* Sn3GeS4Se4, sheet: PBEsol (remark: doubtful) electron affinity 5.62 eV
* Be3ZnS2Se2 in #160, (11-20) face, 5.4 Å thick film: PET-OMat-S (machine-learned potential) surface energy 0.37 J/m2
* HfSnGeSi3N8 in #6: PET-MAD-S 1.6+D3(BJ) (machine-learned potential) volume 12.4 Å³/atom
* NbWS4, Ta substituting for Nb in a sheet, 1 in 6: PET-OMat-S (machine-learned potential) substitution energy -0.04 eV
* hexagonal close-packed Ru, (0001) face, 4.2 Å thick film: WC density of states within about 0.2 eV of the Fermi level 1.323 states/eV per atom
* ZnIn2S4 in #186, two-dimensional crystal, 2 layers thick: PBEsol0 (remark: doubtful) work function 7.39 eV
* ordered AlAs0.5Sb0.5 in #160, (11-20) face, 10.6 Å thick film: PBE electron affinity 4.41 eV
* GaInO3 in #155, Zn_In center, substitution level 1/8: PBE0 net spin moment of the cell 1 μB, largest spin moment on one atom 0.120 μB
* L12 Pd3Pt: PBE (remark: doubtful) density of states within about 0.4 eV of the Fermi level 1.602 states/eV per atom
* Ru5Rh2 in #12: PBEsol density of states within about 0.2 eV of the Fermi level 1.038 states/eV per atom
* TiPtGe2 in #31, (100) face, 5.5 Å thick film: PBEsol density of states within about 0.2 eV of the Fermi level 0.642 states/eV per atom
* W3MoS7Te in #8, two-dimensional crystal, 2 layers thick: PBE+D3(BJ) (remark: doubtful) ionization energy 4.62 eV
* ordered Ga0.4Al0.6P in #8, neutral V_Ga center (site 1 of 2), relative to the pure elements, supercell of 30 atoms: MACE-MPA-0 (machine-learned potential) defect formation energy 2.84 eV
* RuFe2Ni in #123: SevenNet-0 (machine-learned potential) energy of formation 0.04 eV/atom
* NbZn3, film, in (111) orientation,, about 9 Å thick, with cadmium in place of the outermost zinc: PBE work function 4.28 eV
* AgCuGa2Se4 in I-4: PBEsol lattice constant a 5.738 Å, lattice constant c 11.21 Å
* hexagonal close-packed Na: PBEsol calculated band gap 0.00 eV; vs experimental value: Na (phase not stated): band gap 0 eV (a metal, no gap)
* Ni2Cu3 in #12: EAM (force field) shear modulus (Hill average) 62.64 GPa, Young's modulus (Hill average) 165.6 GPa, Poisson's ratio (Hill average) 0.322, longitudinal speed of sound in a polycrystal 5.191 km/s, transverse speed of sound in a polycrystal 2.662 km/s, elastic Debye temperature 392.4 K
* CoCu4 in C2/m, (100) surface, 3.7 Å film: WC (remark: doubtful: it includes the strain energy of another functional's geometry) surface energy 2.38 J/m2
* C54 TiSi2 in Fddd, (001) surface, 10.6 Å film: PBEsol density of states within about 0.2 eV of the Fermi level 0.585 states/eV per atom
* TaNb2CN2 in C2, O substituting for C, under +2.4% of biaxial strain in the (100) plane (on the ordered crystal's own axes), 1 in 4: PBEsol density of states within about 0.4 eV of the Fermi level 0.284 states/eV per atom
* TaW3Mo in #42, (010) face, 9.0 Å thick film: PBEsol calculated band gap 0.00 eV
* WMo3Te8 in Imm2, neutral Te vacancy (site 4 of 4), 24-atom cell, from the pure elements: rev-vdW-DF2 defect formation energy 2.89 eV
* Li3Al2GaO6 in #12: r2SCAN+D3(BJ)-ATM mean electron mass 0.54 m_e
* LiSr3SbO6 in R-3c: PBEsol lattice constant a 9.750 Å, lattice constant c 11.20 Å, density 5.271 g/cm³, mean distance to the nearest neighbour 2.153 Å, mean distance from Sb to its 6 nearest neighbours 2.006 Å
* ordered Hf0.5Zr0.5O2 in #115, La_Hf center, substitution level 1/4: RPBE (remark: doubtful: the run may have ended in a false, metastable or unconverged electronic or spin state) net spin moment of the cell 0.000 μB, largest spin moment on one atom 0.000 μB
* LaScSb in #139, (100) face, 4.5 Å thick film: PBEsol surface energy 1.09 J/m2
* ZrCuSiAs in #129, (100) face, 7.3 Å thick film: WC density of states within about 0.2 eV of the Fermi level 0.473 states/eV per atom
* FeVS2Te2 in #8, two-dimensional crystal, 2 layers thick: PBE+D3(BJ) mean distance to the nearest neighbour 2.397 Å, height between the outermost atoms 9.293 Å, mean spacing of the layers 6.058 Å
* Hf2InC MAX phase in #194: MACE-MPA-0 (machine-learned potential) volume 17.7 Å³/atom
* WC-type MoP: PET-OMat-S (machine-learned potential) energy of formation -0.67 eV/atom
* InAl4P2As3 in #160, (11-20) face, 4.0 Å thick film: PBE electron affinity 3.82 eV